{"compound": "(110) orthorhombic ZrCu6Ga6 surface", "space_group": "No. 71", "method": "DFT-r2SCAN", "surface energy [J/m2]": 1.44}
{"compound": "Hf3ZrNb2Al2", "space_group": "P-6m2", "system": "(21-30) surface", "method": "DFT-r2SCAN", "surface energy [J/m2]": 1.96}
{"compound": "MgScCrS4", "space_group": "Imma", "system": "(001) surface", "method": "DFT-r2SCAN", "surface energy [J/m2]": 0.66}
{"compound": "(100) tetragonal Ni4BeSi surface", "space_group": "No. 99", "method": "DFT-r2SCAN", "surface energy [J/m2]": 2.37}
{"compound": "(0001) trigonal BiNi2Te3 surface", "space_group": "No. 164", "system": "no spin", "method": "r2SCAN+rVV10", "surface energy [J/m2]": 0.37}
{"compound": "(10-14) rhombohedral MgNbO3 surface", "space_group": "No. 148", "method": "DFT-r2SCAN", "surface energy [J/m2]": 0.76}
{"compound": "(11-20) hexagonal ZrCoIn surface", "space_group": "No. 189", "method": "DFT-r2SCAN", "surface energy [J/m2]": 1.80}
{"compound": "(201) tetragonal SiSF8 surface", "space_group": "No. 81", "method": "r2SCAN+rVV10", "surface energy [J/m2]": 0.04}
{"compound": "(11-22) hexagonal AgCl surface", "space_group": "No. 194", "method": "DFT-r2SCAN", "surface energy [J/m2]": 0.17}
{"compound": "CsW2(NO2)F14", "space_group": "P-1", "system": "(01-1) surface", "method": "r2SCAN+rVV10", "remark": "perhaps lowered by a distortion", "surface energy [J/m2]": 0.18}
{"compound": "KCo2Te2", "space_group": "Cmmm", "system": "(041) surface", "method": "DFT-r2SCAN", "surface energy [J/m2]": 0.39}
{"compound": "(10-1) monoclinic Ba3MgAu3 surface", "space_group": "No. 12", "method": "DFT-r2SCAN", "surface energy [J/m2]": 0.50}
{"compound": "(0001) hexagonal YZnSi surface", "space_group": "No. 194", "method": "DFT-r2SCAN", "surface energy [J/m2]": 1.58}
{"compound": "(001) tetragonal Mg2Ti6Zn surface", "space_group": "No. 139", "method": "r2SCAN+rVV10", "surface energy [J/m2]": 1.14}
{"compound": "(01-16) trigonal ordered Ga0.25Al0.75As surface", "space_group": "No. 156", "method": "DFT-r2SCAN", "surface energy [J/m2]": 0.91}
{"compound": "(210) orthorhombic ordered Mg0.5Zn0.5Te surface", "space_group": "No. 33", "method": "DFT-r2SCAN", "surface energy [J/m2]": 0.30}